Within GW (G₀W₀@PBEsol), HgPbS₂ (Pmc2₁) (on the lattice of CdHgS2) is found to have a calculated minimum vertical band gap of 1.424 eV.
Within r2SCAN, LaO₃Y (R3̄) is found to have a formation enthalpy of -3.79 eV atom⁻¹.
Within PBEsol+SOC, Sc3CoIn2 (P4/mmm) (+2.4% biaxial strain in the (110) plane, other dimensions held) is found to have a magnetization M of 0.05 Bohr magnetons per atom.
Within PBEsol, NiRhTa (P6₃/mmc) (remark: without LO-TO splitting) is found to have a top zone-centre optical mode of 274 1/cm.